Computed values

r²SCAN on PBEsol geometries predicts that a random distribution of interstitial oxygen in TiSi2 (titanium disilicide) in #63 (6.1 per 100 lattice sites) has a density of states at the Fermi level of 0.32 states/(eV atom).
r²SCAN+rVV10 gives the etch step *Ru + *O → RuO(g) (the Ru is an adatom, and takes O from the terrace) on Ru(0001) with 1.0 O/nm² on the terrace (1.01 nm² cell) (remark: not checked against measurements) an activation energy of 0.43 eV and an Ea,rev (from the adsorbed products) of 0.11 eV.
HSE06 (relaxed in HSE06) gives O interstitial in amorphous In-Ga-O (In:Ga = 1:1) (at a site where it rests at charge 0 as a peroxide ion, with O bonded to In at 2.24 Å, In at 2.39 Å, In at 2.63 Å, and O bonded to In at 2.13 Å, In at 2.17 Å, Ga at 2.34 Å, Fermi level at the conduction band minimum, against ½O2) (remark: a learned potential made the glass; not checked against measurements, and a related check on crystals missed; one site in one model) a charged-state formation energy (q = 0) of 1.06 eV and a charged-state formation energy (q = -2) of -1.20 eV.
PBE0-D3(BJ) on r²SCAN+rVV10 geometries gives the reaction Si-O + HCl → Si-Cl + H-O of one molecule with one Si-O bond in OSG (SiCOH) with a Si-CH2-Si to Si-O-Si ratio of 1:3 (Si32C16O48H32 cell) (at the bond with the lowest transition state found) (remark: barely checked against measurements; the glass is a bond-switching model; probably about 0.2 eV too low, to judge by coupled cluster on molecules; the attacked bond doesn't fully break) a barrier to reaction from the molecule's energetically most favourable state beside the bond of 1.39 eV.
scalar-relativistic PBE0 predicts that the O + Zr system (two neutral atoms in free space) (lowest electronic state found, head-on collision, by centre-of-mass energy) (remark: not checked against measurements) has a distance of closest approach at 1000 eV of 0.4325 Å and a distance of closest approach at 3000 eV of 0.2816 Å.
r²SCAN gives an O atom (neighbours Ga at 1.85 Å (which has 4 O), Zn at 1.96 Å (4 O), In at 2.07 Å (4 O); 3.66 Å from the defect) at an O vacancy holding one H (charge 0; as H on metal; the missing O was bonded to 3 In; nearest metals In at 2.0 Å, In at 2.3 Å, In at 2.5 Å, In at 3.0 Å and In at 3.5 Å) in a-In–Ga–Zn–O with cation ratio In:Ga:Zn = 3:2:1 (remark: not checked against measurements; a learned potential made the glass; it may ionize in a larger cell; this form is never the stable one in HSE06) an A_iso(¹⁷O) of -66.6 MHz, a principal value of A(¹⁷O) with the smallest magnitude of -54.4 MHz, a principal ¹⁷O HFCC (middle in magnitude) of -54.7 MHz and a ¹⁷O HFC tensor principal value of greatest magnitude of -90.6 MHz.
PBEsol predicts that the band of the antisymmetric Si-N stretch of NH bonded to two Si (one mode per cell) at the reacting site after the step N-H* + SiMe3(NMe2) → N-SiMe3* + HNMe2 on silicon (100)-(2×1) surface with one NH2 group and one hydrogen atom per dimer and the groups lined up on one side of the row (1.2 nm² cell) (remark: the product may have lower forms) has an average bond length for the stretching mode of 1.738 Å.
PBEsol + Boltzmann transport with a constant mean free path predicts that LaAg2 in #74 (r2SCAN structure, axes a < b < c) (remark: the same calculation in r2SCAN missed its lab check) has an apparent carrier density 1/(e·abs(⟨RH⟩)) at 295 K of 6.75 ×10²² cm⁻³ and a Hall mobility at 295 K normalized to a 1 nm mean free path of 0.615 cm²/(V s).